Formula  Symmetry  Theory  Remark  Formation energy per atom [eV/atom]  measured
Al4Si4TeS3  No. 6  r2SCAN+rVV10  -  -0.60  -
BeHg4Se5  No. 82  PET-OMat-S+D3(BJ) (machine-learned potential)  -  -0.26  -
DyY2Si6  No. 166  PET-OMat-S (machine-learned potential)  -  -0.54  -
HfTe  I41md  LDA  -  -0.78  -
AgAsO3  R-3  HSE06  -  -0.94  -
MgGaP  No. 129  MS-B86bl  -  -0.33  -
Pt2CuAl  No. 47  r2SCAN  -  -0.75  -
WMoS2Se2  No. 187  r2SCAN+D3(BJ)  -  -0.86  -
Sc2GeSe4  No. 166  SCAN  doubtful: it includes the strain energy of another functional's geometry  -0.71  -
SrMg6Ga2  No. 123  r2SCAN  -  -0.21  -
SnGeSeTe  No. 99  WC  -  -0.30  -
Ga3AlP2Sb2  No. 160  r2SCAN  -  -0.31  -
Ti3MoSi2  No. 65  MS1  doubtful: it includes the strain energy of another functional's geometry  -0.49  -
Ti3Ga  No. 59  LDA  -  -0.36  -
La6IrO12  No. 148  r2SCAN+D3(BJ)-ATM  -  -3.16  -
RbLaIn2I6  R3  r2SCAN  -  -1.39  -
CaCdO2  No. 152  r2SCAN+rVV10  -  -2.10  -
Na3BiSe4  No. 65  PET-OMAD-S (machine-learned potential)  -  -0.60  -
MgGa2  No. 189  OFR2  doubtful: it includes the strain energy of another functional's geometry  0.00  MgGa2 (phase not stated): formation enthalpy -27.72 kJ/mol, or -0.09575 eV/atom (derived from measured fusion and liquid mixing enthalpies, fusion and mixing calorimetry)
Ag2Ga2Se3Te  C2  PET-OMat-S (machine-learned potential)  -  -0.40  -
HfTi2O  Cmmm  PBEsol  -  -1.52  -
CaThF6  No. 225  PET-MAD-S 1.6 (machine-learned potential)  -  -4.32  -
Mn2N (dimanganese nitride)  No. 58  revTPSS  doubtful: it includes the strain energy of another functional's geometry  -0.28  -
TiNbAlC  P63mc  PET-OMAD-S (machine-learned potential)  -  -0.69  -